First-principles data

Crystal, Space group, Functional, Remark, ΔH_mix relative to KBaP (F-43m) and KBaAs (F-43m) [meV atom⁻¹]
K4Ba4As3P, P-43m, DFT (LDA), doubtful: it includes the strain energy of another functional's geometry, 0.922